* Co2O13P4 (P21/m, monoclinic): r2SCAN+U density 3.33 g/cm3, energy relative to competing phases 133 meV atom⁻¹
* MnO(OH) (manganese oxyhydroxide) (Pna21, orthorhombic): r2SCAN+rVV10 density 4.50 g/cm3, energy relative to competing phases 36 meV atom⁻¹, atomisation energy per atom 4.59 eV atom⁻¹ [experiment: MnO(OH) (phase not stated): density 4.14 g/cm³]
* LuBiF6 (P-6): r²SCAN density 7.46 g/cm3, energy relative to competing phases 30 meV atom⁻¹, atomisation energy per atom 4.96 eV atom⁻¹
* K3VO4 (potassium orthovanadate) (Fmm2, orthorhombic), spin-unpolarized: r²SCAN density 2.76 g/cm3, atomisation energy per atom 4.65 eV atom⁻¹
* CdNa4Pt4Sn (C2, monoclinic): r²SCAN density 8.32 g/cm3, atomisation energy per atom 3.47 eV atom⁻¹, DOS at the Fermi level 0.35 per eV per atom
* Li5Mn2BiP2 (I4/mmm): r²SCAN density 4.04 g/cm3, energy relative to competing phases 35 meV atom⁻¹, atomisation energy per atom 3.02 eV atom⁻¹, DOS at the Fermi level 0.11 per eV per atom
* CrCuF6 (P-1, triclinic): HSE density 3.71 g/cm3
* Br5Fe3S2 (Imm2, orthorhombic): r2SCAN+U+rVV10 density 3.46 g/cm3, energy relative to competing phases 236 meV atom⁻¹